DFT results

* 2H-silver gallate [#194], ε$_{biax}$ = -2.4% in the (0001) plane: PBE m$_e$* 0.30 m0
* In$_2$Mg$_3$GeO$_8$ [#8], at the lattice parameters of Cd$_3$In$_2$GeO$_8$: LDA m$_e$* 0.21 m0
* V$_2$LuLaO$_8$ [#119]: PBEsol m$_e$* 1.17 m0
* AlInO$_3$ [#8]: PW91 m$_e$* 0.25 m0
* Ag2O3 [Fdd2], -1% uniaxial strain along [001]: PBEsol m$_e$* 0.91 m0
* Zn$_5$CdS$_3$Se$_3$ [#8], ε$_{biax}$ = -1.5% in the (001) plane, all other strains zero: PBEsol m$_e$* 0.13 m0
* alpha-Bi$_2$SeO$_5$, uniaxially strained by +1.5% along [001], zero transverse strain: PBE+D3(BJ) m$_e$* 0.61 m0
* Na$_4$Br$_3$Cl [#221], at 2 GPa: PBEsol m$_e$* 0.32 m0
* In$_8$Te$_4$Se$_3$S, 2D form, +0.75% in-plane biaxial strain: PBEsol m$_e$* 0.18 m0
* Ti$_2$SrPbO$_6$ [#99]: PBEsol (remark: doubtful) m$_e$* 0.69 m0
* Sn$_2$S$_3$Se [#8]: LDA (remark: doubtful) m$_e$* 0.34 m0
* ZnMgGe$_2$O$_6$ [#146], at the lattice parameters of MgZnSn$_2$O$_6$: TASK m$_e$* 0.30 m0
* NbTaK$_2$O$_6$ [#225]: LDA m$_e$* 0.37 m0
* Ta$_2$LiAgO$_6$ [#65], at 4 GPa: PBE m$_e$* 0.42 m0
* ZnPbSe$_2$ [#156]: GLLB-SC m$_e$* 0.40 m0
* ZnMg$_3$S$_3$Se [#25], ε$_{biax}$ = -3% in the (001) plane: PW91 m$_e$* 0.23 m0
* AgThCuS3 [Cmcm]: PBEsol m$_e$* 1.03 m0
* La3Si2N3O4 [I-4m2], on the lattice of La3Ti2N3O4: PBE m$_e$* 0.33 m0
* PbSrCl$_4$ [#129]: r2SCAN+D3(BJ) (remark: doubtful) m$_e$* 0.63 m0
* Al$_5$In$_2$P$_2$Sb$_5$ [#8]: PBE+D4 (remark: doubtful) m$_e$* 0.35 m0
* ScTaO$_4$ (scandium orthotantalate) [#7]: r²SCAN m$_e$* 1.31 m0
* B1 lithium chloride, at 4.5 GPa: LDA m$_e$* 0.40 m0
* Li$_3$NaH$_4$ [#47], ε$_{biax}$ = -1.5% in the (100) plane: mBJ (remark: doubtful) m$_e$* 0.54 m0
* Sn$_2$BiNaO$_6$ [#99], at the lattice parameters of NaBiTi$_2$O$_6$: r²SCAN (remark: doubtful: it relaxed to a cell whose proportions differ from the given one's by over 8%) m$_e$* 0.37 m0
* AlGaN$_2$ [#26], -2% uniaxial deformation along [010]: PBE m$_e$* 0.24 m0
* Al$_4$ScYN$_6$ [#8], ε$_{biax}$ = +1.5% in the (001) plane: PBE m$_e$* 0.42 m0
* Zr$_3$PbO$_4$H$_6$ [#225], at 12 GPa: r2SCAN+rVV10 m$_e$* 1.07 m0
* AlYSc$_2$O$_6$ [#187], at 16 GPa: LDA m$_e$* 0.58 m0
* ZnMgO$_2$ [#156], ε$_{biax}$ = +1% in the (10$\bar{1}$0) plane: PBE+D3 m$_e$* 0.25 m0
* AlGa$_6$InN$_8$ [#8]: PBEsol m$_e$* 0.17 m0
* LiHTaNbO$_6$ [#146]: revTPSS (remark: doubtful) m$_e$* 1.94 m0
* α-trisilicon tetranitride, ε$_{biax}$ = -0.5% in the (0001) plane: PBE m$_e$* 0.71 m0; vs measured: Si3N4 (amorphous): electron mass = 0.5 m_e (film, approximate value)